First-principles data

Formula; Space group; Case; Functional; Remark; Defect formation energy E^f for a mid-gap Fermi level [eV]
ZrW2O8; P213; Cl on O's site, site 4a at 0.48 0.48 0.48, in the growth that favours it most; r2SCAN with HSE06 band edges; further charges may be stable; -0.38